Computed values

With HISS, we obtain for an O vacancy with added N near the interface of amorphous Al2O3 on amorphous InGa3Zn2O8 (1.1 Å into the amorphous InGa3Zn2O8 from interface 1) (remark: one site in one model; includes a wider rearrangement of the stack; an unsure charge correction; its depth differs with its charge; the same calculation in HSE06 missed its lab check) a (+4/+3) charge transition level above the a-InGa<sub>3</sub>Zn<sub>2</sub>O<sub>8</sub> VBM of 1.99 eV. Calculations on N substituting for O near the a-HfO<sub>2</sub>/a-InGa<sub>3</sub>Zn<sub>2</sub>O<sub>8</sub> interface (at a depth of 0.1 Å in amorphous InGa<sub>3</sub>Zn<sub>2</sub>O<sub>8</sub> from interface 1, with 2 Hf and 1 In nearest neighbors) with HISS (remark: one site in one model; one charge is only metastable; the glass itself may hold the carrier; includes a wider rearrangement of the stack; not converged with the cell's size; its depth differs with its charge; the same calculation in HSE06 missed its lab check) yield a (+2/+1) charge transition level above the a-InGa<sub>3</sub>Zn<sub>2</sub>O<sub>8</sub> VBM of 4.03 eV.